Calculated properties

Calculations on the (101) surface of Cu2Ba3O6 in I4/mmm (11.5 Å thin film) with optPBE-vdW yield a DOS within ~0.2 eV of E_F of 0.752 states/eV per atom.
Calculations on the (110) surface of AgYLaMg in P4mm (7.9 Å thin film) with GGA-PBEsol yield a DOS within ~0.2 eV of E_F of 1.209 states/eV per atom.
With WC, we obtain for the (100) surface of Cu2RhTi in I4/mmm (3.6 Å thin film) a DOS within ~0.2 eV of E_F of 0.812 states/eV per atom.
With TM, we obtain for the (100) surface of MgMo2Si2 in P4/mbm (6.6 Å film) a DOS within ~0.2 eV of E_F of 1.014 states/eV per atom.
Calculations on Sn2ZnSr in P21/m with HSE yield a DOS within ~0.2 eV of E_F of 0.201 states/eV per atom.
With GGA-PBEsol, we obtain for β-MoB a DOS within ~0.2 eV of E_F of 0.441 states/eV per atom and an average Fermi velocity of 5.855 10⁵ m/s.
Calculations on a 2D slab of TaZr2Se6 in R-3 (layer count 1) with vdW-DF2 (remark: doubtful: the average over energy may be far from the value at the Fermi level itself, and can even change the other way) yield a DOS within ~0.2 eV of E_F of 0.569 states/eV per atom.
Calculations on a (101) surface slab of MoW2 (parent-cubic {310} orientation, with a thickness of about 12 Å) with MGGAC yield a DOS within ~0.2 eV of E_F of 0.681 states/eV per atom.
With GGA-PBEsol, we obtain for a (001) surface slab of CrCaO3 (~8 Å thick, outermost O replaced by S) a DOS within ~0.2 eV of E_F of 0.388 states/eV per atom, a spin polarisation of the electronic states near the Fermi level of 99.72 % and a maximum local spin moment of 2.221 μ_B.
With MS-PBEl, we obtain for BaLaAl2Ge2 in P-3m1 a DOS within ~0.2 eV of E_F of 0.408 states/eV per atom.
With GGA-PBEsol, we obtain for the (001) surface of NbTaGe in Pnma (16.9 Å thin film) a DOS within ~0.2 eV of E_F of 0.499 states/eV per atom.
With HSEsol, we obtain for the (100) surface of ZnIrY in Cmcm (4.1 Å thin film) a DOS within ~0.2 eV of E_F of 0.336 states/eV per atom.
Calculations on the (10-10) surface of Zn2Au2LaMg in P-3m1 (3.9 Å thin film) with AM05 yield a DOS within ~0.2 eV of E_F of 0.506 states/eV per atom.
With r²SCAN+SOC, we obtain for InFe2Ti in P4/mmm (remark: doubtful) a DOS within ~0.2 eV of E_F of 0.798 states/eV per atom, a maximum local spin moment of 2.237 μ_B and a maximum absolute site-resolved orbital moment m_orb of 0.073 μ_B.
With r²SCAN, we obtain for the (10-10) surface of Pd6InBi2 in P-62m (19.5 Å film) a DOS within ~0.2 eV of E_F of 0.325 states/eV per atom.
With GGA-PBEsol, we obtain for Nb3TaC2N2 in P-6m2 a DOS within ~0.2 eV of E_F of 0.405 states/eV per atom, a G_VRH of 170.9 GPa, a Hill-averaged Young's modulus of 437.2 GPa, a C11 of 591.6 GPa, a C12 of 203.7 GPa and a C13 of 183.3 GPa.
Calculations on the (100) surface of Mo3Al8 in C2/m (4.5 Å film) with r²SCAN yield a DOS within ~0.2 eV of E_F of 0.548 states/eV per atom.
Calculations on the (110) surface of AgAuSc in I4mm (5.0 Å thin film) with GGA-PBEsol yield a DOS within ~0.2 eV of E_F of 0.878 states/eV per atom.
Calculations on the (10-11) surface of Fe3AlGe in R-3m (4.2 Å film) with HSE yield a DOS within ~0.2 eV of E_F of 0.280 states/eV per atom, a spin polarisation of the electronic states near the Fermi level of 27.66 % and a maximum local spin moment of 2.897 μ_B.
With vdW-DF-cx, we obtain for the (001) surface of Cu2Pd in I4/mmm (13.4 Å thin film) a DOS within ~0.2 eV of E_F of 0.307 states/eV per atom.
With r²SCAN+SOC, we obtain for the (110) surface of AlZn4Pd5 in P4/mmm (8.8 Å thin film) (remark: doubtful) a DOS within ~0.2 eV of E_F of 0.290 states/eV per atom.
Calculations on the (001) surface of Au3Pd2Ca2 in C2/m (12.8 Å thin film) with r²SCAN yield a DOS within ~0.2 eV of E_F of 0.344 states/eV per atom.
Calculations on the (11-20) surface of BaSrMgPd in R3m (6.9 Å film) with AM05 yield a DOS within ~0.2 eV of E_F of 0.584 states/eV per atom.
With rev-vdW-DF2, we obtain for the (001) surface of In2CuSb2 in P21/c (5.6 Å thin film) (remark: doubtful) a DOS within ~0.2 eV of E_F of 0.290 states/eV per atom.